compound	space group	case	method	remark	result
V₃C	Pnma, orthorhombic	-	DFT-LDA	-	density of states within about 0.4 eV of the Fermi level 0.820 states/eV per atom
Fe₃Ta₂Zr	P4/mmm, tetragonal	without spin polarization	BEEF-vdW	-	density of states within about 0.4 eV of the Fermi level 1.150 states/eV per atom; energy relative to the ferromagnetic start 90.52 meV per Fe atom
Pb₂SbTe₂Se	Pm, monoclinic	-	optB88-vdW	-	density of states within about 0.4 eV of the Fermi level 0.353 states/eV per atom
V₂Y₂O₇	Fd3̄m, cubic	-	r2SCAN meta-GGA	-	density of states within about 0.4 eV of the Fermi level 0.466 states/eV per atom; spin polarisation near the Fermi level 100 %; largest spin moment on one atom 1.059 μB
Sn₃CuAg₈	P3m1, trigonal	at 2 GPa	r2SCAN meta-GGA	doubtful	density of states within about 0.4 eV of the Fermi level 0.336 states/eV per atom
Cu3AgAl3	P1	P1 order with 50% unlike pairs	HSE06 hybrid DFT	-	density of states within about 0.4 eV of the Fermi level 0.229 states/eV per atom
Pb5Se6	C2/m	-	BLYP	-	density of states within about 0.4 eV of the Fermi level 0.606 states/eV per atom
Cr₂Zr₂CN₃	Imm2, orthorhombic	without spin polarization	DFT (PBEsol)	-	density of states within about 0.4 eV of the Fermi level 0.566 states/eV per atom; energy relative to the ferromagnetic start 11.14 meV per Cr atom
Ir₂PtCo₂Mn₃	Fmm2, orthorhombic	-	HSE06 hybrid DFT	not the ground state; doubtful: the cells may be in different spin or electronic states, so their differences needn't come from the stated change	density of states within about 0.4 eV of the Fermi level 0.419 states/eV per atom; largest spin moment on one atom 3.970 μB
Sn₂WS₄Se₂	P1, triclinic	Cm atomic arrangement	rVV10	-	density of states within about 0.4 eV of the Fermi level 0.343 states/eV per atom; energy relative to the C2/m order -24.47 meV/atom
HfZr3Ti3Mg	P3m1	-	DFT (PBEsol)	-	density of states within about 0.4 eV of the Fermi level 1.174 states/eV per atom
CrPt6Cu	P4/mmm	P4/mmm order with 33% unlike pairs	DFT-LDA	-	density of states within about 0.4 eV of the Fermi level 1.054 states/eV per atom; spin polarisation near the Fermi level 28.71 %; largest spin moment on one atom 1.990 μB
TiNbMoCu	Pmmm	-	LAK	-	density of states within about 0.4 eV of the Fermi level 0.817 states/eV per atom
IrGe	Pnma, orthorhombic	-	WC	-	density of states within about 0.4 eV of the Fermi level 0.514 states/eV per atom
AlPdZrLi	P4₂/mmc, tetragonal	-	r2SCAN+rVV10	-	density of states within about 0.4 eV of the Fermi level 0.433 states/eV per atom
CrBaS₂	P4/nmm, tetragonal	parallel spins	DFT (PBEsol)	-	density of states within about 0.4 eV of the Fermi level 0.258 states/eV per atom; spin polarisation near the Fermi level 40.77 %; largest spin moment on one atom 3.365 μB
Sn₂AuNi₉	P4/mmm, tetragonal	-	BLYP	-	density of states within about 0.4 eV of the Fermi level 1.170 states/eV per atom; spin polarisation near the Fermi level -21.31 %; largest spin moment on one atom 0.372 μB
MnSe	Cmcm, orthorhombic	in the unit cell of TiSe	DFT-LDA	-	density of states within about 0.4 eV of the Fermi level 0.970 states/eV per atom; spin polarisation near the Fermi level -17.41 %; largest spin moment on one atom 3.650 μB
Ca8Ni3Pt	Pm	-0.8% uniaxial strain along [001]	r2SCAN meta-GGA	-	density of states within about 0.4 eV of the Fermi level 0.704 states/eV per atom; energy relative to the unstrained cell 0.269 meV/atom; uniaxial stress, positive in tension -0.325 GPa
Hf4GaO8	F-43m	-1% biaxial strain in the (001) plane	vdW-DF3-opt2	-	density of states within about 0.4 eV of the Fermi level 0.228 states/eV per atom
MoAl	R3̄m, rhombohedral	-	HSE06 hybrid DFT	-	density of states within about 0.4 eV of the Fermi level 0.481 states/eV per atom; energy relative to the C2/m structure 169.5 meV/atom
In₂Ga₂B₂AsSb₅	Pmm2, orthorhombic	-	MS-PBEl	-	density of states within about 0.4 eV of the Fermi level 0.046 states/eV per atom
Hf3ZrC2	R-3m	-	OFR2	-	density of states within about 0.4 eV of the Fermi level 0.549 states/eV per atom
Pt₃Pd₅V₄	C2, monoclinic	(001) in-plane biaxial strain of +4.5%, no out-of-plane cell relaxation	OFR2	-	density of states within about 0.4 eV of the Fermi level 0.904 states/eV per atom
ordered HfSi₁.₂₅Ge₀.₇₅	Cm, monoclinic	-	HSE06 hybrid DFT	-	density of states within about 0.4 eV of the Fermi level 0.248 states/eV per atom
MnPd4Pt	C2/m	+3% biaxial strain in the (001) plane, other dimensions held	r2SCAN meta-GGA	-	density of states within about 0.4 eV of the Fermi level 1.024 states/eV per atom; largest spin moment on one atom 4.207 μB
InZnScY	P4̄3m, cubic	-	DFT (PBEsol)	-	density of states within about 0.4 eV of the Fermi level 0.681 states/eV per atom; shear modulus (Hill average) 39.52 GPa; Young's modulus (Hill average) 100.1 GPa; highest zone-centre vibration of the computed cell 240.1 cm⁻¹; energy relative to the F-43m order -8.912 meV/atom; Poisson's ratio (Hill average) 0.266
NbW3Se5Te3	P3m1	+3% uniaxial strain along [0001], other dimensions held	DFT-LDA	-	density of states within about 0.4 eV of the Fermi level 0.277 states/eV per atom
ordered Zr₀.₅Ti₀.₅Ir₂Cu	P4/mmm, tetragonal	biaxial ε_∥ = -1%, (100) plane	r2SCAN meta-GGA	-	density of states within about 0.4 eV of the Fermi level 0.716 states/eV per atom; energy relative to the unstrained cell 3.299 meV/atom; mean in-plane stress, positive in tension -3.533 GPa
ordered Nb₃Mo₀.₂₅W₀.₇₅	I4/mmm, tetragonal	biaxial ε_∥ = +1%, (001) plane	DFT (PBEsol)	-	density of states within about 0.4 eV of the Fermi level 1.093 states/eV per atom; energy relative to the unstrained cell 2.611 meV/atom; mean in-plane stress, positive in tension 2.719 GPa
ordered Hf₀.₅Ti₀.₅Cr₂	Pmma, orthorhombic	-4.5% [100] uniaxial strain	DFT (PBEsol)	-	density of states within about 0.4 eV of the Fermi level 0.711 states/eV per atom; energy relative to the unstrained cell 17.32 meV/atom; uniaxial stress, positive in tension -8.935 GPa
AgIn5	I4/mcm	at 3 GPa	HSE06 hybrid DFT	doubtful	density of states within about 0.4 eV of the Fermi level 0.305 states/eV per atom